Simulation summary

| crystal | case | method | remark | +1/0 trap level above the silicon valence band edge [eV] |
|---|---|---|---|---|
| regular Si-Si bond with added H and F near the interface of Si4O5N2 on Si(001) | in the silicon, 1.0 Å away from interface 1 | TASK | one site in one model; one charge is only metastable; its rebonding leaves an atom further out short of a bond; the defect moves or rebonds away from this site; the same calculation in HSE06 missed its lab check | -1.19 |